Calculated properties

The etch step *PtF + *F → PtF2(g) (the Pt is an adatom, and takes F from the terrace) on Pt(111) with 3.7 F per nm² on its terrace (1.07 nm² cell) was studied in r²SCAN+rVV10 (remark: its electronic state is in doubt), where its Bader charge of the reacting Pt atom in the activated complex equals 0.84 e and its Bader charge of the reacting F atom in the activated complex equals -0.55 e.